| Compound | Symmetry | System | Functional | Remark | Result |
|---|---|---|---|---|---|
| eta-Ti3N2 | R-3m | at 20 GPa | r2SCAN | without LO-TO splitting | ω_max(Γ) 620 cm^-1 |
| PtAl3La4Ge4 | C2 | - | HSE06 | - | average DOS within approximately ±0.4 eV of the Fermi level 0.351 states/eV per atom; formation energy referenced to the I41md phases of LaAlGe and LaPtGe 2.024 meV/atom |
| VPdGa2 | P4/mmm | - | HSE06 | - | average DOS within approximately ±0.2 eV of the Fermi level 0.392 states/eV per atom; average v_F 5.135 10⁵ m/s; G_H 61.09 GPa; Young's modulus E in the Hill approximation 163.1 GPa; C11 291.3 GPa; C12 63.65 GPa |
| BaPdNiAl | R3m | - | MACE-MPA-0 (machine-learned potential) | - | volume 23.4 Å^3/atom |
| V3MoSi2 | Cmmm | - | PET-OMAD-S (machine-learned potential) | - | formation enthalpy -0.39 eV atom⁻¹ |
| Sr2RuZnO6 | I4/m | - | PBEsol | - | C44 -13.40 GPa; maximum local spin moment 1.058 Bohr magnetons |
| ordered Sn0.25Ge0.75 | R-3m | - | GFN1-xTB (tight binding) | - | volume 26.3 Å^3/atom |
| ordered Cd0.75Zn0.25S0.25Te0.75 | P3m1 | - | r2SCAN | - | volume 31.0 Å^3/atom |